Calculated properties

Formula; Case; Theory; Remark; Intensity-weighted band center in the harmonic approximation [cm⁻¹]; ω_harm (D in place of H) [cm⁻¹]
α-cristobalite SiO2(101) with 4.9 single silanols per nm²; "band of the antisymmetric deformation of CH3 bonded to Si (6 modes per cell) at the reacting site before the step O-SiMe3* + Si2Cl6 → O-Si(SiCl3)Cl2* + SiMe3Cl (earlier: SiMe3(NMe2) binds at O-H and loses NMe2 as HNMe2; SiCl3 = trichlorosilyl), 1.6 nm² cell"; r²SCAN+rVV10; such values missed their lab check in r2SCAN+rVV10; 1455; 1049